Computed values

orthorhombic TaO(AsO₄) (No. 62); hybrid DFT (HSE06); calculated band gap 4.78 eV
hexagonal intermetallic HoNi₃Be₂ (No. 191); DFT (r2SCAN) (remark: 4f moments left out); net magnetic moment μ 0.00 μ_B/atom
rhombohedral ordered ZnTe₀.₂₅S₀.₇₅ (No. 160); r²SCAN+rVV10; κ_lat along the a axis at 300 K from the phonon Boltzmann equation in r2SCAN 12.77 W/(m K); b-axis lattice thermal conductivity at 300 K from the Boltzmann transport equation with r2SCAN 12.77 W/(m K); lattice thermal conductivity κL in the c direction at 300 K from the phonon BTE with the r2SCAN functional 8.93 W/(m K); phonon mean free path at 50% cumulative lattice thermal conductivity at 300 K (BTE, r2SCAN) 157.2 nm; Tr(κL)/3 of the isotopically pure material at 300 K (BTE, r2SCAN functional) 12.01 W/(m K); proportion of heat-carrying phonon scattering due to four-phonon interactions in an r2SCAN BTE calculation at 300 K 15.0 %
tetragonal zirconium nickel antimonide (Zr₄NiSb) (No. 124), spin-restricted; DFT (r2SCAN); modulus of rigidity 34.9 GPa; E-modulus 95.1 GPa